GLLB-SC predicts that ordered GeTe$_{0.5}$Se$_{0.5}$ in Pmc2$_1$, #26 has a hole mass (harmonic mean over directions) of 0.309 m_e.

DFT (r2SCAN) gives ordered In$_{0.2}$Ga$_{0.4}$Al$_{0.4}$P$_{0.4}$As$_{0.6}$ in Pm, #6 a hole mass (harmonic mean over directions) of 0.252 m_e.

DFT-PBEsol predicts that Sc2BiO4Br in P4/mmm has a hole mass (harmonic mean over directions) of 1.228 m_e, a shear modulus (Hill average) of 23.07 GPa, a Young's modulus (Hill average) of 64.34 GPa, an elastic constant C11 of 163.3 GPa and an elastic constant C12 of 90.11 GPa.

rev-vdW-DF2 gives a two-dimensional (2D) nanosheet of AlSe in C2/m, #12 (5L) a hole mass (harmonic mean over directions) of 0.818 m_e.

DFT-PBE gives YNbO$_4$ in P2/c, #13 a hole mass (harmonic mean over directions) of 1.744 m_e.

WC predicts that KGeI$_3$ in R3m, #160 has a hole mass (harmonic mean over directions) of 0.120 m_e.

DFT-PBE gives NaLiTa2O6 in R3 (remark: doubtful) a hole mass (harmonic mean over directions) of 2.241 m_e.

DFT-PBEsol predicts that In$_2$Al$_5$AsSb$_6$ in Cm, #8 has a hole mass (harmonic mean over directions) of 0.134 m_e.